* In-Zn-O in the amorphous phase (In:Zn at. ratio 1:5), O vacancy (charge +1; the missing O was bonded to 4 Zn; nearest metals Zn at 1.8 Å, Zn at 2.1 Å, Zn at 2.3 Å, Zn at 2.6 Å and Zn at 3.6 Å): LAK on r2SCAN geometries (remark: not checked against measurements; a learned potential made the glass; it may ionize in a larger cell; this form is never the stable one in HSE06) In, Ga and H hyperfine-induced ESR width (SD of the full spectrum about its centre) 4.6 mT, rms width of the whole ESR spectrum from In, Ga and H hyperfine coupling with the dominant nucleus omitted 2.8 mT, spin delocalization (participation ratio, fraction of the ~150-atom cell) 0.090
* an adatom of Sb on free-standing monolayer 2H-MoTe2: dielectric-dependent range-separated hybrid r2SCAN ground-state charge for electron chemical potential at midgap 0.00 e, q_max (stable charge states) 1 e, lowest accessible stable charge state q -1 e
* amorphous Ga-Zn oxide (Ga:Zn = 1:1), Ga atom (bonded to 4 O; 3.24 Å from the defect) at an O vacancy holding one H (charge +1; as H on metal; the missing O was bonded to 1 Ga and 3 Zn; nearest metals Zn at 1.7 Å, Zn at 1.8 Å, Zn at 2.6 Å, Ga at 3.2 Å and Ga at 3.2 Å): r²SCAN (remark: such values missed their lab check; a learned potential made the glass; includes a lasting rearrangement of the glass) quadrupole interaction constant C_Q of the ⁷¹Ga nucleus 18.9 MHz, electric field gradient asymmetry parameter 0.88
* AlRu (#221), free-standing [100] NW (diameter 1.17 nm), wire stoichiometry Al₁₂Ru₁₂, 24 atoms in the 1D unit cell, temperature 300 K, axial current flow: PBEsol on rescaled r2SCAN geometries (remark: not checked against measurements; functionals differ widely on its moments) G_ball (ΔEF = -0.2 eV) 16.2 G₀, G_ball (ΔEF = -0.1 eV) 14.8 G₀, G_ball (ΔEF = +0.1 eV) 14.0 G₀, G_ball (ΔEF = +0.2 eV) 11.0 G₀